Simulation summary

At the PBEsol level, a Bi substitutional on Nb in Li₃LaNb₄O₁₂ (Im3̄, #204) (1 in 8) shows a density of states within about 0.4 eV of the Fermi energy of 0.113 states/eV per atom.
According to PBEsol, a (112̄0) thin film of CoCuSn₄ (about 9 Å thick ({110} on the underlying cubic axes), with In for the outermost Sn) has a work function φ of 4.31 eV.
At the r²SCAN+D3(BJ)-ATM level, the (0 0 1) face of vanadium(III) oxyfluoride (P4₁2₁2, #92) (9.1 Å film) shows a magnetization M of 0.67 μ_B/atom.
At the r²SCAN level, a P substitutional on C (site 2 of 6) in HfNb₇C₆Si₂ (P3m1, #156) (16.7% P) shows a lattice constant a of 3.238 angstrom, a length of lattice vector c of 23.61 angstrom, a mean distance between the dopant and its 6 nearest neighbours of 2.604 angstrom and a per-atom volume change ΔV/V0 of 5.168 %.
At the r²SCAN level, an O substitutional on N (next to 2 In, 3 Sc and 1 Y) in Y₃Sc₂InN₆ (Cm, #8) (1 in 12) shows a lattice constant a of 17.35 angstrom, a cell parameter along the b axis of 3.354 angstrom, a length of lattice vector c of 5.789 angstrom, a mean distance between the dopant and its 6 nearest neighbours of 2.395 angstrom and a per-atom volume change ΔV/V0 of -0.351 %.
At the v2-sregTM level, a Pt substitutional on Ir (next to 6 Al, 2 Ir and 3 Ta) in TaIrAl (P6̄2m, #189) (1 in 9) shows a density of states within about 0.4 eV of the Fermi energy of 0.442 states/eV per atom.
According to SevenNet-0+D3(BJ) (machine-learned potential), Zn₃Cd₂S₄Se (P1, #1) has a ΔHf of -0.75 eV/atom.
At the HSE06 level, the (1 1 0) face of MgHfZrZn (P4mm, #99) (4.4 Å film) shows a computed Eg of 0.00 eV.
At the r²SCAN level, SrPtAl₆ (P4/mmm, #123) shows a computed Eg of 0.00 eV.
According to PBEsol, a neutral Y vacancy (next to 1 Ga and 7 Zn) in Y₄Zn₃Ga (R3̄m, #166) (32-atom cell) has a density of states within about 0.4 eV of the Fermi energy of 0.844 states/eV per atom.
According to PBEsol, Mn4Ga4AlIn3 (Imm2) (remark: not the ground state) has a ΔHf of -0.02 eV/atom.
According to HISS, Hf₅Ti₃C₂N₄ (P1, #1) has a density of states within about 0.4 eV of the Fermi energy of 0.240 states/eV per atom.